DFT results

| compound | symmetry | functional | change in DFT band gap on transformation to the ZrBeSi-type structure [eV] | relative volume change on going to the ZrBeSi-type phase [%] |
|---|---|---|---|---|
| YNiSb | F-43m | the relaxation of a second structure type (r2SCAN) | -0.40 | -0.3 |
| YPtSb | F-43m | the relaxation of a second structure type (r2SCAN) | -0.46 | -3.3 |
| half-Heusler MgNiBi | - | the relaxation of a second structure type (r2SCAN) | 0.00 | -3.2 |
| half-Heusler ScPtSb | F-43m | the relaxation of a second structure type (r2SCAN) | -0.75 | -3.5 |